Computed values

- Ta (Im-3m), (3 2 -1) face, miscut from (110), without reconstruction: PBEsol (remark: not checked against measurements) surface energy 2.9 J/m²